First-principles data

According to r²SCAN+D3(BJ), InAlP2 (No. 122) has a theoretical smallest direct gap of 1.992 eV. Measurements on Al0.5In0.5P (alloy, F-43m) find a smallest direct gap of 2.61 eV (film, 6e+17 carriers per cm³, p-type cladding layer in laser structure, photoreflectance).